Calculated properties

Q: What does B3LYP-D4/C-PCM with no outer waters give for aqueous [Ta(C4H5NO4)(OH)3] (distorted octahedral, singlet, ligand bound by 1 amine N and 2 carboxyl O; ligand, in any protonation state: L-aspartate)?
A: The shortest bond length from Ta to the ligand's carboxyl O is 2.054 Å, the longest bond length from Ta to the ligand's carboxyl O is 2.097 Å, the bond length from Ta to the ligand's amine N is 2.300 Å, the shortest bond length from Ta to hydroxide is 1.899 Å and the longest bond length from Ta to hydroxide is 1.918 Å.